Ni at the Σ13 (31-40)[0001] symmetric tilt grain boundary in hcp Ru, one solute atom per 0.83 nm²
functional: r2SCAN
remark: only its sign was checked against measurements; the host has moments that may be an artifact
Rice-Wang strengthening energy per solute atom (positive = strengthening, negative = embrittling), solute left at its as-cleaved site: -0.08 eV
solute-induced change in work of separation, without solute migration to a more stable surface site: -0.02 J m⁻²

AlN(101̄0), outermost Al atoms each bonded to one NH₂, outermost N atoms each bonded to one H, reaction N-AlMe(OiPr)* + N2H4 → N-Al(OiPr)(NHNH2)* + CH4 (co-reactant's ligand exchange; following N-H* + AlMe2(OiPr) → N-AlMe(OiPr)* + CH4; the grafted Al is bonded to one N and one NH2 of the surface), 0.93 nm² cell
functional: transition-state theory on r2SCAN+rVV10
remark: this method missed its lab check on barriers; a higher saddle may lie on the way; a lower path may exist
log10(k/s⁻¹) from the adsorbed state at 300 °C: -0.6
log10(k/s⁻¹) from the adsorbed state at 400 °C: 1.4

the gas-phase protolysis Ru(C2H5)Cp(CO)2 + H2O2 → Ru(OOH)Cp(CO)2 + C2H6
functional: ωB97M-V//ωB97X-D3(BJ)
Eckart transmission coefficient for the highest-energy transition state at 100 °C: 3.3
Eckart transmission coefficient for the highest-energy transition state at 200 °C: 2
Eckart transmission coefficient for the highest-energy transition state at 300 °C: 1.6
Eckart transmission coefficient for the highest-energy transition state at 400 °C: 1.4

non-crystalline In–Ga–Zn oxide with [In]:[Ga]:[Zn] = 2:3:1, Ga atom (bonded to 4 O at 1.82 to 1.89 Å) (the higher in coupling of 2 such), defect-free, quenched sample 7
functional: r2SCAN
remark: such values missed their lab check; a learned potential made the glass
nuclear quadrupole coupling constant C_Q of ⁷¹Ga: 17.4 MHz
quadrupolar asymmetry: 0.33

monoclinic Ga₂O₃, complex formed by a Fe-on-Ga substitution and the H interstitial, charge 0, spin 2, on the Ga site with 6 O at a mean 2.00 Å, about C1 symmetry, nucleus: O with 3 Ga at 1.85 to 2.08 Å and 1 Fe at 2.07 Å, 2.07 Å from the atom with the most spin
functional: r2SCAN on HSE06 geometries
remark: in a test radical the isotropic part was over 25% off the all-electron value
¹⁷O isotropic hyperfine coupling constant: -11.3 MHz
anisotropic part b of the ¹⁷O hyperfine interaction (A∥ = a_iso + 2b): -2.02 MHz

GaSb (F-43m) with Bi on 3.12% of the Sb sites (5.5×10²⁰ cm⁻³), periodic array of neutral dopants, at the undoped r2SCAN+rVV10 lattice, no spin-orbit coupling
functional: LAK on r2SCAN geometries
remark: not checked against measurements
dopant scattering strength for electrons 0.14 eV from the band edge at scattering vector 0.89 Å⁻¹, as rms matrix element times cell volume: 31 eV Å³

4H-SiC, complex formed by a B-on-C substitution and a Cl-on-C substitution, 4H polytype, charge -2, C1 symmetry, local vibrational mode: the only one, mainly a stretch of Si-B
functional: PBEsol at r2SCAN's lattice
remark: may lie within the host's longitudinal optical band
ν_harm: 956 cm^-1

hydroxylated α-cristobalite SiO₂(101) with 4.9 single silanols per nm², reaction O-SnMe(NMe2)2* + O3 → O-Sn(NMe2)2(OOOMe)* (oxidant's insertion; following O-H* + SnMe(NMe2)3 → O-SnMe(NMe2)2* + HNMe2; the grafted Sn is bonded to one O of the surface), 1.63 nm² cell
functional: r2SCAN+rVV10
remark: a structure isn't fully relaxed; its electronic state is in doubt
transition-state interatomic distance of the Sn–O bond made in the reaction: 2.20 Å
transition-state interatomic distance of the C–O bond made in the reaction: 2.71 Å
d(Sn–C) at the TS (bond cleaved): 2.45 Å
lower bound on the TS imaginary frequency: 215 cm^-1